HSEsol predicts that orthorhombic BaNaP3O9 (No. 19) has a formation energy of -2.6 eV atom⁻¹. rVV10 gives Mo5Ge3 (P63/mcm) a formation energy of 0.1 eV atom⁻¹. Measurements on Sr3(PO4)2 (R-3m) find a formation enthalpy of -987.3 kcal/mol, or -3.293 eV/atom (298 K). GGA-PBE predicts that alpha-strontium phosphate has a formation energy of -2.9 eV atom⁻¹. GGA-PBEsol predicts that monoclinic TlAsSe2 (No. 14) has a formation energy of -0.2 eV atom⁻¹. When CuN3 (I41/a) is measured, the formation enthalpy is 66.7 kcal/mol (298 K, azide). HSE06+D3 gives alpha-copper(I) azide a formation energy of 0.7 eV atom⁻¹. HSEsol predicts that orthorhombic Sn2ZnNa2S6 (No. 43) has a formation energy of -0.8 eV atom⁻¹. PBE0 gives rhombohedral potassium magnesium carbonate (K2Mg(CO3)2) (No. 166) a formation energy of -2.0 eV atom⁻¹. As measured, Rh2O3 (phase not stated) has a formation enthalpy of -383 kJ/mol (298 K). GGA-PBE gives rhombohedral rhodium(III) oxide (Rh2O3) (No. 167) a formation energy of -0.7 eV atom⁻¹.